First-principles data

Calculations on NbAu (#67) with PET-OMAD-S (machine-learned potential) yield an E_f of -0.12 eV atom⁻¹.